Simulation summary

r2SCAN predicts that a Si vacancy defect near the (001) Si/HfO2 interface (4.6 Å into the Si from interface 2, the lower (001) face of Si against HfO2, at a site bonded to 4 Si) (remark: one site in one model; a nearby site is lower; a lower state of another sort isn't counted; the defect moves or rebonds away from this site; not converged with the cell's size; the same calculation in HSE06 missed its lab check) has a (0/-1) charge transition level above the Si VBM of 0.62 eV.
HSE06 gives an O vacancy with added H near the interface of SiO2 on Si(001) (model 3) (0.3 Å into the Si from interface 1) (remark: one site in one model; this method missed its lab check) a (+1/-1) charge transition level above the Si VBM of 0.77 eV.
TASK gives H_i close to the Si(001)–HfSiO4 boundary (3.7 Å into the Si from interface 1, the upper (001) face of Si against HfSiO4, bonded to 2 Si at charge +1, bonded to 1 Si at charge -1) (remark: one site in one model; a metastable level in HSE06; its depth differs with its charge; the same calculation in HSE06 missed its lab check) a (+1/0) charge transition level above the Si VBM of 0.52 eV.
TASK gives a missing oxygen atom with 2 added hydrogen atoms near the Si(001)/Si4O5N2 interface (4.7 Å from interface 1 on the amorphous Si4O5N2 side) (remark: one site in one model; a metastable level in HSE06; the passivant doesn't stay bonded at the defect; the same calculation in HSE06 missed its lab check) a (+2/+1) charge transition level above the Si VBM of 0.13 eV.
TASK gives an N vacancy with added H and F near the interface of Si3N4 on Si(001) (0.1 Å into the Si from interface 1) (remark: one site in one model; one charge is only metastable; the same calculation in HSE06 missed its lab check) a (0/-1) charge transition level above the Si VBM of 1.18 eV.
HSE06 gives a Si vacancy with 2 added H atoms near the Si2N2O/Si(001) interface (Si side of interface 1, d = 3.5 Å) (remark: one site in one model; an unsure charge correction; a broken-symmetry spin state; this method missed its lab check) a (+2/+1) charge transition level above the Si VBM of 0.12 eV.